Calculated properties

crystal, system, functional, remark, result
"slab model of the monoclinic Hf₀.₅Zr₀.₅O₂ (001) surface (P21/c, free-standing, 6 cation layers)", "clean slab, biaxial strain ε = +3%, Hf planes alternating with Zr planes", r2SCAN+rVV10, not checked against measurements, "effective coordination number in cation layer 1 (counted from the surface, mean of both faces) 4.85; effective coordination number in cation layer 2 (counted from the surface, mean of both faces) 6.0; effective coordination number in cation layer 3 (counted from the surface, mean of both faces) 6.3"
free-standing (100) slab of nonpolar orthorhombic (Pbcn) HfO₂ with 6 cation layers, "top and bottom surfaces each with 1 H₂O added per 30 Å², Miller indices of the 4.9 × 5.7 × 5.2 Å cell", r2SCAN+rVV10, not checked against measurements, "effective coordination number in cation layer 1 (counted from the surface, mean of both faces) 5.2; effective coordination number in cation layer 2 (counted from the surface, mean of both faces) 5.9; effective coordination number in cation layer 3 (counted from the surface, mean of both faces) 5.9"
"free-standing ZrO₂ slab (parent phase: polar orthorhombic Pca21, orientation: (111), cation layers: 5)", "polar c axis, Cl⁻ adsorption on the positive face and H⁺ adsorption on the negative face, 1 of each per 46 Å² surface cell", r2SCAN+rVV10, not checked against measurements, effective coordination number in cation layer 1 (counted from the polarization's positive face) 6.0; effective coordination number in cation layer 2 (counted from the polarization's positive face) 6.7; effective coordination number in cation layer 3 (counted from the polarization's positive face) 6.8; effective coordination number in cation layer 4 (counted from the polarization's positive face) 6.7; effective coordination number in cation layer 5 (counted from the polarization's positive face) 5.8